Computed values

At the r2SCAN level, tetragonal TiCuGa₂ (P4/mmm, No. 123) shows a mean Bader charge (Ti) of 1.25 e, a mean Bader charge (Cu) of -0.46 e and a mean Bader charge (Ga) of -0.40 e.
At the r2SCAN+U level, trigonal KLaPuBr₆ (P3̄1c, No. 163) shows an energy above hull of 25 meV/atom and a density of 4.16 g/cm³.
At the HSE06 level, C1b MgAgAs shows a calculated band gap of 0.16 eV.
At the r2SCAN level, ScNi2Si (P63/mmc) shows a mean Bader charge (Sc) of 1.63 e, a mean Bader charge (Ni) of -0.80 e and a mean Bader charge (Si) of -0.02 e.
At the r2SCAN level, orthorhombic V₈Ga (Fmmm, No. 69) shows a volume of 13.6 Å³/atom.
At the r2SCAN level, monoclinic AgGaAl₄ (P2/c, No. 13) shows a states at the Fermi level per eV per atom of its element (Ag 4d) of 0.072, a states at the Fermi level per eV per atom of its element (Ga 4s) of 0.13, a states at the Fermi level per eV per atom of its element (Ga 4p) of 0.22 and a states at the Fermi level per eV per atom of its element (Al 3p) of 0.25.
At the r2SCAN level, Y7Te (Cmcm) shows a calculated band gap of 0.00 eV.
According to HSE06, rhombohedral Y₂PbAt₂ (R3̄m, No. 166) has a calculated band gap of 0.43 eV.